Calculated properties

rhombohedral Y3In4 (R-3, #148), Cd_In center (8-fold site), 1 in 16 by PET-OMAD-S (machine-learned potential) → substitution energy 0.35 eV
tetragonal Pd4Cu5 (I4/mmm, #139), (110) surface plane, 17.0 Å film by r2SCAN → electron work function 4.79 eV